compound	space group	case	theory	remark	formation energy E_f [eV]
Ba1 Mn1 O6 W1	P312	V_O[0] defect, 27-atom cell, from the pure elements	r2SCAN+rVV10	-	3.21
P1 Pt5 Sc1	P4/mmm	Pt_Sc[0] defect, 28-atom cell, from the pure elements	hybrid DFT (HSE06)	doubtful: it includes the strain energy of another functional's geometry	5.76
Ca2 In1 Pd1	P4/mmm	Ca_Pd[0] defect, 32-atom cell, from the pure elements	PET-OMat-S (machine-learned potential)	doubtful: it relaxed to a cell whose proportions differ from the given one's by over 8%	2.00
Zr2TiGeO8	C2/m	neutral O vacancy (next to 1 Ge and 2 Zr), 36-atom cell, from the pure elements	MACE-MPA-0+D3(BJ) (machine-learned potential)	-	4.57
Al2 Ga1 Zr1	I4/mmm	Al_Zr[0] defect, 36-atom cell, from the pure elements	DFT (PBEsol)	-	2.89
anti-PbCl2-type Cs₂S	-	V_Cs[0] defect (4-fold site), 48-atom cell, Cs-rich	hybrid DFT (HSE06)	doubtful: it includes the strain energy of another functional's geometry	2.73
ZrTi3Au4	P4mm	neutral Zr vacancy, 32-atom cell, from the pure elements	SevenNet-0 (machine-learned potential)	-	1.70
MnIrPt2	P4/mmm	neutral Mn-on-Ir antisite, 32-atom cell, from the pure elements	DFT (r2SCAN)	doubtful: the run may have ended in a false, metastable or unconverged electronic or spin state	-0.97
Al5 Co1 Hf1	P4/mmm	V_Co[0] defect, 28-atom cell, from the pure elements	TM	doubtful: it includes the strain energy of another functional's geometry	2.23
ordered NbAs₀.₂₅P₀.₇₅	Pc	As_P[0] defect (site 1 of 3), 32-atom cell, from the pure elements	PET-OMAD-S (machine-learned potential)	-	0.79
Ag1 In1 Mg14	P4/mmm	V_Mg[0] defect (site 3 of 5), 32-atom cell, from the pure elements	DFT (r2SCAN)	-	0.71
Hf1 Mo1 Sb1	I4/mmm	Mo_Sb[0] defect, 30-atom cell, from the pure elements	PET-OMat-S (machine-learned potential)	-	2.91
Ag1 Au3 Ga4 Y2	P4̄m2	V_Au[0] defect (5-fold site), 30-atom cell, from the pure elements	rMS-RPBEl	doubtful: it includes the strain energy of another functional's geometry	1.57
As4 Be1 Cd1 Ge2	I4̄	Liᵢ[0] defect, 32-atom cell, from the pure elements	PET-OMat-S (machine-learned potential)	-	-0.39
MgY3N	Pm-3m	neutral Mg-on-Y antisite, 40-atom cell, from the pure elements	hybrid DFT (HSE06)	doubtful: it includes the strain energy of another functional's geometry	0.88
Ag1 Ba1 Zn2	R3m	Zn_Ag[0] defect, 32-atom cell, from the pure elements	DFT (r2SCAN)	-	-0.05
Al3 Ga1 N6 Sc2	P3m1	V_N[0] defect (site 3 of 6), 48-atom cell, from the pure elements	DFT (r2SCAN)	-	3.52
Al1 Au4 Mg2 Sc1	R3̄m	Sc_Mg[0] defect, 32-atom cell, from the pure elements	DFT (r2SCAN)	-	-0.63
ScRu6P4	P-6m2	neutral P vacancy (6-fold site), 33-atom cell, from the pure elements	hybrid DFT (HSE06)	doubtful: it includes the strain energy of another functional's geometry	5.26
PuOsB4	Cmmm	neutral Pu vacancy, 24-atom cell, from the pure elements	DFT (LDA)	not the ground state; doubtful: it includes the strain energy of another functional's geometry	4.70
Ge1 Hf1 Ti1	P4/nmm	Ti_Ge[0] defect, 24-atom cell, from the pure elements	hybrid DFT (HSE06)	doubtful: it includes the strain energy of another functional's geometry	3.79
SrAcFeO4	I4mm	neutral Fe vacancy, 35-atom cell, from the pure elements	DFT (r2SCAN)	doubtful	3.25
Ga5 Rh6 Sc1	C2/m	Sc_Rh[0] defect (next to 7 Ga, 6 Rh and 1 Sc), 36-atom cell, from the pure elements	r2SCAN+D3(BJ)-ATM	doubtful: it includes the strain energy of another functional's geometry	1.02
Hg1 Se4 Si1 Tl2	I4̄2m	Hᵢ[0] defect, 32-atom cell, from the pure elements	hybrid DFT (HSE06)	doubtful: it includes the strain energy of another functional's geometry	1.40
SrRu2P2	I4/mmm	neutral B interstitial, 25-atom cell, from the pure elements	DFT (r2SCAN)	-	1.33
ordered Sn₀.₅Ge₀.₅	P4̄m2	V_Ge[0] defect (next to 4 Sn), 32-atom cell, Ge-rich	hybrid DFT (HSE06)	doubtful: it includes the strain energy of another functional's geometry	1.66
MnFe2Al	F-43m	neutral Fe vacancy (next to 4 Al and 4 Fe), 32-atom cell, from the pure elements	DFT (PBEsol)	doubtful	1.56
As3 Ga5 In1 P3	Pmm2	As_Ga[0] defect (next to 4 As), 24-atom cell, from the pure elements	MACE-MPA-0 (machine-learned potential)	-	1.59
Al1 Hg2 K1 S4	I222	V_K[0] defect, 32-atom cell, from the pure elements	DFT (PBEsol)	-	4.08
Cd5 Mg1 Se2 Te4	P3m1	V_Cd[0] defect (site 5 of 5), 36-atom cell, from the pure elements	r2SCAN+D3(BJ)-ATM	-	3.68
C1 N3 Ta2 V2	P3m1	Hᵢ[0] defect, 32-atom cell, from the pure elements	optB88-vdW	doubtful: it includes the strain energy of another functional's geometry	-0.27
Cl1 Zr1	-	Cl_Zr[0] defect in a sheet, 36-atom cell, Zr-rich	SOGGA	doubtful: it includes the strain energy of another functional's geometry	2.90